First-principles data

r²SCAN with semicore states run on amorphous ternary oxide containing indium and gallium in a mole ratio of 2 to 1, O atom (bonded to 3 In and 1 Ga at 1.84 to 2.34 Å), defect-free, quenched sample 6 (remark: such values missed their lab check; a learned potential made the glass) finished: quadrupole coupling C_Q of ¹⁷O = -2.92 MHz
r²SCAN with semicore states run on amorphous In-Ga-Zn oxide (In:Ga:Zn = 1:1:2), O atom (bonded to 2 In and 1 Ga at 1.81 to 2.13 Å), defect-free, quenched sample 7 (remark: such values missed their lab check; a learned potential made the glass) finished: quadrupole coupling C_Q of ¹⁷O = 4.37 MHz
r²SCAN run on amorphous ternary oxide containing gallium and zinc in a mole ratio of 5 to 1, O atom (neighbours Ga at 1.82 Å (which has 4 O), Ga at 1.94 Å (4 O), Ga at 1.94 Å (5 O); H at 2.29 Å; 2.29 Å from the defect) at an O vacancy with one H 2.2 Å away (charge -1; as H on metal; the missing O was bonded to 2 Ga and 1 Zn; the metals nearest to the vacant site are Ga at 1.4 Å, Ga at 1.6 Å, Zn at 2.4 Å, Ga at 2.7 Å and Zn at 3.1 Å) (remark: such values missed their lab check; a learned potential made the glass; metals trap two of the electrons) finished: quadrupole coupling C_Q of ¹⁷O = 5.45 MHz, field-gradient asymmetry η = 0.38
LAK on r²SCAN geometries run on a-InGaZnO (In:Ga:Zn = 3:2:1), O atom (bonded to 2 In, 1 Ga and 1 Zn; 3.63 Å from the defect) at an O vacancy (charge 0; the missing O was bonded to 1 In, 2 Ga and 1 Zn; nearest metals Ga at 1.8 Å, In at 1.8 Å, Zn at 2.5 Å, Ga at 2.5 Å and Ga at 3.5 Å) (remark: such values missed their lab check; a learned potential made the glass; the sign means little, as η is near 1) finished: quadrupole coupling C_Q of ¹⁷O = -2.27 MHz
r²SCAN with semicore states run on a-Ga2O3, O atom (bonded to 3 Ga at 1.86 to 1.93 Å), defect-free, quenched sample 8 (remark: such values missed their lab check; a learned potential made the glass) finished: quadrupole coupling C_Q of ¹⁷O = 6.14 MHz
LAK on r²SCAN geometries run on a-InGaZnO (In:Ga:Zn = 5:1:3), O atom (bonded to 1 In, 2 Ga and 1 Zn; 3.33 Å from the defect) at interstitial H (charge -1; as H on metal; nearest metals Zn at 1.7 Å, Zn at 1.9 Å, In at 2.3 Å, Ga at 2.4 Å and Zn at 3.1 Å) (remark: such values missed their lab check; a learned potential made the glass; usually not the lowest form at this charge) finished: quadrupole coupling C_Q of ¹⁷O = -3.18 MHz
r²SCAN with semicore states run on amorphous In-Ga oxide (In:Ga = 1:5), O atom (bonded to 4 Ga at 1.92 to 2.23 Å), defect-free, quenched sample 5 (remark: such values missed their lab check; a learned potential made the glass) finished: quadrupole coupling C_Q of ¹⁷O = -2.51 MHz
r²SCAN run on amorphous ternary oxide containing indium and zinc in a mole ratio of 2 to 1, O atom (bonded to 4 In; 2.99 Å from the defect) at interstitial H (charge -1; as a hydroxyl; nearest metals In at 2.4 Å, In at 2.7 Å, In at 2.7 Å, In at 2.8 Å and Zn at 2.8 Å) (remark: such values missed their lab check; a learned potential made the glass; the structure isn't a minimum in HSE06; it may ionize in a larger cell; metals trap two of the electrons, and in HSE06 such forms are almost never as stable as charge +1) finished: quadrupole coupling C_Q of ¹⁷O = -1.00 MHz, field-gradient asymmetry η = 0.57
LAK on r²SCAN geometries run on amorphous ternary oxide containing indium and zinc in a mole ratio of 1 to 5, O atom (bonded to 2 In and 2 Zn; 3.15 Å from the defect) at an O vacancy (charge 0; the missing O was bonded to 1 In and 3 Zn; nearest metals Zn at 1.7 Å, Zn at 1.7 Å, Zn at 1.7 Å, In at 2.5 Å and In at 3.4 Å) (remark: such values missed their lab check; a learned potential made the glass) finished: quadrupole coupling C_Q of ¹⁷O = -1.97 MHz
HSE06 on r²SCAN geometries run on amorphous ternary oxide containing indium and gallium in a mole ratio of 1 to 2, O atom (bonded to 3 Ga; 2.96 Å from the defect) at an O vacancy holding one H (charge +1; as H on metal; the missing O was bonded to 1 In and 2 Ga; nearest metals Ga at 1.7 Å, In at 2.2 Å, Ga at 2.4 Å, In at 3.2 Å and Ga at 3.6 Å) (remark: such values missed their lab check; a learned potential made the glass) finished: quadrupole coupling C_Q of ¹⁷O = 5.62 MHz
LAK on r²SCAN geometries run on amorphous ternary oxide containing gallium and zinc in a mole ratio of 1 to 1, O atom (bonded to 2 Ga and 1 Zn; 2.58 Å from the defect) at an O vacancy holding two H (charge 0; as two H on metals; the missing O was bonded to 2 Ga and 1 Zn; nearest metals Ga at 1.7 Å, Ga at 2.0 Å, Zn at 2.4 Å, Zn at 3.0 Å and Zn at 3.3 Å) (remark: such values missed their lab check; a learned potential made the glass) finished: quadrupole coupling C_Q of ¹⁷O = 4.04 MHz
r²SCAN run on a-InGaZnO (In:Ga:Zn = 1:2:1), O atom (bonded to 2 In, 1 Ga and 1 Zn; to 1 In, 1 Ga and 1 Zn without the defect; 3.05 Å from the defect) at an O vacancy holding one H (charge -1; as H on metal; the missing O was bonded to 2 In and 1 Ga; nearest metals Zn at 1.6 Å, Ga at 1.7 Å, In at 2.3 Å, In at 2.5 Å and In at 3.7 Å) (remark: such values missed their lab check; a learned potential made the glass; metals trap two of the electrons, and in HSE06 such forms are almost never as stable as charge +1) finished: quadrupole coupling C_Q of ¹⁷O = 2.67 MHz, field-gradient asymmetry η = 0.88